According to r2SCAN, Cu3Ti3NbO12 (R-3) has a log moment slope with log volume of 0.90 and a hydrostatic bulk modulus of 226 GPa. At the r2SCAN level, Ni9In2Sb (P4/mmm) shows a log moment slope with log volume of 2.62 and a hydrostatic bulk modulus of 178 GPa. At the r2SCAN+rVV10 level, CoCrSe4 (P2/m) shows a log moment slope with log volume of 0.45 and a hydrostatic bulk modulus of 50.4 GPa. According to r2SCAN, Y5Mg3 (P4/mmm) has a log moment slope with log volume of 0.54 and a hydrostatic bulk modulus of 42.4 GPa.